{"formula": "gaseous GaCl(NMe2)2", "case": "name: chlorobis(dimethylamido)gallium", "xc": "binary-encounter-Bethe (BEB) theory on G0W0 levels//ωB97X-D3(BJ)", "remark": "not checked against measurements", "electron-impact total ionization cross section (TICS) at 10 eV [Å²]": 0.406, "electron-impact total ionization cross section (TICS) at 12 eV [Å²]": 1.15, "electron-impact total ionization cross section (TICS) at 15 eV [Å²]": 3.45, "electron-impact total ionization cross section (TICS) at 20 eV [Å²]": 8.56, "electron-impact total ionization cross section (TICS) at 30 eV [Å²]": 15.9, "electron-impact total ionization cross section (TICS) at 50 eV [Å²]": 21.9}
{"formula": "4H-SiC", "case": "complex formed by B on the C site and Ge on the Si site, 4H polytype, charge +1, spin 1, on the hexagonal site of Si and the quasi-cubic site of C, about C1 symmetry", "xc": "DD-PBE0 on HSE06 geometries", "remark": "the ground state is unsure", "integrated spin density summed over all B sites [electrons]": 0.50, "integrated spin density summed over all C sites [electrons]": 1.17, "integrated spin density summed over all Ge sites [electrons]": 0.08, "integrated spin density summed over all Si sites [electrons]": 0.25}